Calculated properties

Within DFT (PBEsol), SnZnCdO4 (space group Pmma) (ε = +3% along [001], all other strain components zero) (remark: doubtful) is found to have a strain energy E_s of 6.356 meV atom⁻¹. Within r²SCAN+rVV10, WTaS2Se2 (space group P3m1) (+0.75% equibiaxial strain in (0001)) is found to have a strain energy E_s of 1.709 meV atom⁻¹ and an average in-plane stress (σ_xx + σ_yy)/2 (tensile > 0) of 1.858 GPa. NiCoW8Si2 (space group P422) (-1.5% equibiaxial strain in (001)) was studied in MACE-MPA-0 (machine-learned potential), where its strain energy E_s equals 10.60 meV atom⁻¹ and its average in-plane stress (σ_xx + σ_yy)/2 (tensile > 0) equals -8.133 GPa. Al6GaP7 (space group R3m) (+2% [1-100] uniaxial strain) was studied in DFT (PBEsol), where its strain energy E_s equals 3.134 meV atom⁻¹ and its stress along the uniaxial loading direction (positive for tension) equals 2.499 GPa.